Computed values

CuInSiTe₄ (I4̄); PBEsol; C13: 26.93 GPa; C33: 42.02 GPa; C44: 25.65 GPa; Poisson's ratio (Hill): 0.275; longitudinal sound velocity v_l (polycrystalline): 3.091 km/s; transverse sound velocity v_t of the polycrystalline aggregate: 1.722 km/s
NaRhSe₂ (P3̄m1); PBEsol; C13: 36.80 GPa; C33: 72.46 GPa; C44: 24.71 GPa; Poisson's ratio (Hill): 0.284; longitudinal sound velocity v_l (polycrystalline): 4.145 km/s; transverse sound velocity v_t of the polycrystalline aggregate: 2.277 km/s
Nb₂Tl (I4/mmm); HSE06; C13: 94.53 GPa; C33: 200.0 GPa; C44: 99.54 GPa; Poisson's ratio (Hill): 0.265; longitudinal sound velocity v_l (polycrystalline): 4.776 km/s; transverse sound velocity v_t of the polycrystalline aggregate: 2.700 km/s
HfTi₃Zn₂ (P3̄m1); PBEsol; C13: 68.24 GPa; C33: 191.9 GPa; C44: 54.03 GPa; largest local magnetic moment (spin contribution): 0.405 μB; Poisson's ratio (Hill): 0.321; longitudinal sound velocity v_l (polycrystalline): 4.857 km/s